## reactant complex of the gas-phase oxidative addition Ir(acac) + H2O → IrH(acac)(OH), singlet; acac: acetylacetonate
ωB97X-D3(BJ) results
entropy change from the isolated reactants at 298 K and 1 bar: -130.9 J/(mol K)
Hirshfeld group charge Q of the atoms originating from the first reactant: -0.21 e

## reactant complex of the gas-phase protolysis Rh(cod)Cp + HCl → Rh(cod)Cl + CpH, singlet; cod: 1,5-cyclooctadiene
ωB97X-D3(BJ) results
entropy change from the isolated reactants at 298 K and 1 bar: -137.9 J/(mol K)
Hirshfeld group charge Q of the atoms originating from the first reactant: 0.04 e

## the product complex of the gas-phase ligand exchange WCl6 + Zn(C2H5)2 → W(C2H5)Cl5 + Zn(C2H5)Cl, singlet
ωB97X-D3(BJ) results
entropy change from the isolated reactants at 298 K and 1 bar: -158.9 J/(mol K)
length of the additional W-C bond between the two reactants: 2.84 Å
Mayer bond order of the extra tungsten–carbon bond connecting the two reactant fragments: 0.12
length of the additional Cl-Zn bond between the two reactants: 2.75 Å
Mayer bond order of the extra chlorine–zinc bond connecting the two reactant fragments: 0.16
Hirshfeld group charge Q of the atoms originating from the first reactant: -0.18 e

## reactant complex of the gas-phase ligand exchange Al(CH3CH(CH3)O)(CH3)2 + SiH3N(CH3)2 → Al(N(CH3)2)(CH3)2 + SiH3OCH(CH3)2, singlet
ωB97X-D3(BJ) results
entropy change from the isolated reactants at 298 K and 1 bar: -222.3 J/(mol K)
Hirshfeld group charge Q of the atoms originating from the first reactant: -0.06 e

## product complex of the gas-phase reaction Al(CH3CH(CH3)O)(CH3)2 + Si(OH)(OSiH3)3 → Al(CH3)2(OH) + Si(OSiH3)3(OCH(CH3)2), singlet; second reactant: a molecular model of a lone silanol; surface modeled: silica
ωB97X-D3(BJ) results
entropy change from the isolated reactants at 298 K and 1 bar: -254.4 J/(mol K)
Hirshfeld group charge Q of the atoms originating from the first reactant: 0.10 e

## reactant complex of the gas-phase abstraction Pt(CH3)2(cod) + H → Pt(CH2)(CH3)(cod) + H2, doublet; cod: 1,5-cyclooctadiene
ωB97X-D3(BJ) results
entropy change from the isolated reactants at 298 K and 1 bar: -99.6 J/(mol K)
length of the additional Pt-H bond between the two reactants: 1.63 Å
Mayer bond order of the extra platinum–hydrogen bond connecting the two reactant fragments: 0.80
Hirshfeld group charge Q of the atoms originating from the first reactant: 0.07 e
Nα − Nβ on the first reactant fragment: 0.80

## post-reaction complex of the abstraction IrF6 + SiH3 → IrF5 + SiH3F in the gas phase, triplet
ωB97X-D3(BJ) results
entropy change from the isolated reactants at 298 K and 1 bar: -127.0 J/(mol K)
Hirshfeld group charge Q of the atoms originating from the first reactant: -0.30 e
Nα − Nβ on the first reactant fragment: 2.00

## reactant complex of the gas-phase protolysis Co(tmeda)Cl2 + CH3OH → Co(tmeda)(CH3O)Cl + HCl, quartet; tmeda: tetramethylethylenediamine
ωB97X-D3(BJ) results
entropy change from the isolated reactants at 298 K and 1 bar: -161.5 J/(mol K)
Hirshfeld group charge Q of the atoms originating from the first reactant: -0.07 e
Nα − Nβ on the first reactant fragment: 2.97